Calculated properties

## Fe2MnCoB4 in Pm, superlattice with 1/1 periodicity
RPBE results
remark: doubtful: it includes the strain energy of another functional's geometry
ΔHf: -0.3 eV per atom

## MoTe2, two-dimensional crystal, 180°-twisted bilayer, Te-on-Mo stacking
HSEsol results
calculated bandgap energy: 1.4 eV

## NaAgTe in P4/nmm
GGA-PBE results
calculated bandgap energy: 0.4 eV

## Na2BiSbS3Te in Cm, superlattice with 1/1 periodicity
PET-OMat-S (machine-learned potential) results
ω_max(Γ) of the simulation cell: 222.4 1/cm